Computed values

LAK predicts that trigonal NbWS3Se (space group P3m1, #156) has a calculated electronic band gap of 0.0 eV.